AgAl₃S₅ in P1
functional: r2SCAN+rVV10
net spin moment: 0.0 μ_B/atom

magnesium carbodiimide (MgCN₂) in R3̄m
functional: r2SCAN
net spin moment: 0.0 μ_B/atom